First-principles data

According to r2SCAN with spin–orbit coupling, FeSSe (Pmn21, No. 31) has a hole-band spin splitting of 5 meV and a conduction-electron spin splitting of 0.00 meV.
According to r2SCAN with spin–orbit coupling, Fr2LiH3 (Cmcm) has a hole-band spin splitting of 0.00 meV, a linear-in-k valence-band spin-splitting parameter of 0.00 eV Å, a conduction-electron spin splitting of 0.00 meV and a conduction-band spin-splitting coefficient α of 0.00 eV Å.
At the r2SCAN with spin–orbit coupling level, CaF4Rb2 (I4/mmm, No. 139) shows a hole-band spin splitting of 0.00 meV, a linear-in-k valence-band spin-splitting parameter of 0.00 eV Å, a conduction-electron spin splitting of 0.00 meV and a conduction-band spin-splitting coefficient α of 0.00 eV Å.
At the r2SCAN with spin–orbit coupling level, KRhTe2 (R-3m, No. 166) shows a hole-band spin splitting of 0.00 meV, a linear-in-k valence-band spin-splitting parameter of 0.00 eV Å, a conduction-electron spin splitting of 0.00 meV and a conduction-band spin-splitting coefficient α of 0.00 eV Å.
According to r2SCAN with spin–orbit coupling, C5H3AgO3 (P21/c, No. 14) has a hole-band spin splitting of 0.00 meV, a linear-in-k valence-band spin-splitting parameter of 0.00 eV Å, a conduction-electron spin splitting of 0.00 meV and a conduction-band spin-splitting coefficient α of 0.00 eV Å.
According to r2SCAN with spin–orbit coupling, InO (indium monoxide) (I4/mmm, No. 139) has a hole-band spin splitting of 0.00 meV, a linear-in-k valence-band spin-splitting parameter of 0.00 eV Å, a conduction-electron spin splitting of 0.00 meV and a conduction-band spin-splitting coefficient α of 0.00 eV Å.
At the r2SCAN with spin–orbit coupling level, KClO3 (Pnma) shows a hole-band spin splitting of 0.00 meV, a linear-in-k valence-band spin-splitting parameter of 0.00 eV Å, a conduction-electron spin splitting of 0.00 meV and a conduction-band spin-splitting coefficient α of 0.00 eV Å.
At the r2SCAN with spin–orbit coupling level, B2O6SrZr (R-3, No. 148) shows a hole-band spin splitting of 0.00 meV, a linear-in-k valence-band spin-splitting parameter of 0.00 eV Å, a conduction-electron spin splitting of 0.00 meV and a conduction-band spin-splitting coefficient α of 0.00 eV Å.
According to r2SCAN with spin–orbit coupling, K2(OH)Cl (P21/m) has a hole-band spin splitting of 0.00 meV, a linear-in-k valence-band spin-splitting parameter of 0.00 eV Å, a conduction-electron spin splitting of 0.00 meV and a conduction-band spin-splitting coefficient α of 0.00 eV Å.
According to r2SCAN with spin–orbit coupling, Cl6In2SnZn (P1, No. 1) has a hole-band spin splitting of 14 meV and a conduction-electron spin splitting of 140 meV.
At the r2SCAN with spin–orbit coupling level, C5H4CdN10 (P-1, No. 2) shows a hole-band spin splitting of 0.00 meV, a linear-in-k valence-band spin-splitting parameter of 0.00 eV Å, a conduction-electron spin splitting of 0.00 meV and a conduction-band spin-splitting coefficient α of 0.00 eV Å.
According to r2SCAN with spin–orbit coupling, LiTlSiF6 (P312) has a hole-band spin splitting of 2 meV, a conduction-electron spin splitting of 4 meV and a conduction-band spin-splitting coefficient α of 0.09 eV Å.
According to r2SCAN with spin–orbit coupling, Br2Cs6I2S (C2/m, No. 12) has a hole-band spin splitting of 0.00 meV, a linear-in-k valence-band spin-splitting parameter of 0.00 eV Å, a conduction-electron spin splitting of 0.00 meV and a conduction-band spin-splitting coefficient α of 0.00 eV Å.
At the r2SCAN with spin–orbit coupling level, C4H8ClN3O (P21/c, No. 14) shows a hole-band spin splitting of 0.00 meV, a linear-in-k valence-band spin-splitting parameter of 0.00 eV Å, a conduction-electron spin splitting of 0.00 meV and a conduction-band spin-splitting coefficient α of 0.00 eV Å.
According to r2SCAN with spin–orbit coupling, Cs2InNa3O4 (P21/c, No. 14) has a hole-band spin splitting of 0.00 meV, a linear-in-k valence-band spin-splitting parameter of 0.00 eV Å, a conduction-electron spin splitting of 0.00 meV and a conduction-band spin-splitting coefficient α of 0.00 eV Å.
According to r2SCAN with spin–orbit coupling, As2CO5 (P1, No. 1) has a hole-band spin splitting of 4 meV and a conduction-electron spin splitting of 36 meV.
According to r2SCAN with spin–orbit coupling, CsTlSiSeS2 (C2/m) has a hole-band spin splitting of 0.00 meV, a linear-in-k valence-band spin-splitting parameter of 0.00 eV Å, a conduction-electron spin splitting of 0.00 meV and a conduction-band spin-splitting coefficient α of 0.00 eV Å.
According to r2SCAN with spin–orbit coupling, AsHg (R-3m, No. 166) has a hole-band spin splitting of 0.00 meV, a linear-in-k valence-band spin-splitting parameter of 0.00 eV Å, a conduction-electron spin splitting of 0.00 meV and a conduction-band spin-splitting coefficient α of 0.00 eV Å.
According to r2SCAN with spin–orbit coupling, ClF2LiPb (Cmcm, No. 63) has a hole-band spin splitting of 0.00 meV, a linear-in-k valence-band spin-splitting parameter of 0.00 eV Å, a conduction-electron spin splitting of 0.00 meV and a conduction-band spin-splitting coefficient α of 0.00 eV Å.
According to r2SCAN with spin–orbit coupling, CdS2O7 (cadmium disulfate) (P21/c, No. 14) has a hole-band spin splitting of 0.00 meV, a linear-in-k valence-band spin-splitting parameter of 0.00 eV Å, a conduction-electron spin splitting of 0.00 meV and a conduction-band spin-splitting coefficient α of 0.00 eV Å.
At the r2SCAN with spin–orbit coupling level, SiTe4Zr (Cmc21, No. 36) shows a hole-band spin splitting of 12 meV, a linear-in-k valence-band spin-splitting parameter of 0.29 eV Å and a conduction-electron spin splitting of 3 meV.
According to r2SCAN with spin–orbit coupling, CLi2O7PTl (P21/m, No. 11) has a hole-band spin splitting of 0.00 meV, a linear-in-k valence-band spin-splitting parameter of 0.00 eV Å, a conduction-electron spin splitting of 0.00 meV and a conduction-band spin-splitting coefficient α of 0.00 eV Å.
According to r2SCAN with spin–orbit coupling, Cl6HfTe6 (Pbcm, No. 57) has a hole-band spin splitting of 0.00 meV, a linear-in-k valence-band spin-splitting parameter of 0.00 eV Å, a conduction-electron spin splitting of 0.00 meV and a conduction-band spin-splitting coefficient α of 0.00 eV Å.
At the r2SCAN with spin–orbit coupling level, Br4PbRb2 (Pbam, No. 55) shows a hole-band spin splitting of 0.00 meV, a linear-in-k valence-band spin-splitting parameter of 0.00 eV Å, a conduction-electron spin splitting of 0.00 meV and a conduction-band spin-splitting coefficient α of 0.00 eV Å.